Formula & Space group & System & Theory & Remark & log10 of the fluorine solubility (atoms per host atom) at 100 °C & log10 of the fluorine solubility (atoms per host atom) at 400 °C & log10 of the fluorine solubility (atoms per host atom) at 800 °C \\
\hline
RuTi intermetallic & Pm-3m, no. 221 & interstitial F, in equilibrium with F2 at 1 bar, compound phases excluded & PBEsol on rescaled r²SCAN geometries & not checked against measurements & -16.9 & -10.9 & -8.1 \\
TiB2 (titanium boride) & P6/mmm, no. 191 & interstitial F, in equilibrium with F2 at 1 bar, compound phases excluded & RPBE on rescaled r²SCAN geometries & not checked against measurements & -61.2 & -36.0 & -24.3 \\
MoSi2 (molybdenum silicide) & I4/mmm, no. 139 & interstitial F, in equilibrium with F2 at 1 bar, compound phases excluded & RPBE on rescaled r²SCAN geometries & not checked against measurements & -42.0 & -25.1 & -17.2 \\
Zr & P63/mmc, no. 194 & interstitial F, in equilibrium with F2 at 1 bar, compound phases excluded & r²SCAN+rVV10 on rescaled r²SCAN geometries & not checked against measurements; beyond the dilute limit, so only a formal value & 54.2 & 28.2 & 16.2 \\
HfB2 (hafnium boride) & P6/mmm, no. 191 & interstitial F, in 1 bar HF + 1 bar H2, provided no compound precipitates & RPBE on rescaled r²SCAN geometries & not checked against measurements & -90.0 & -52.2 & -34.7 \\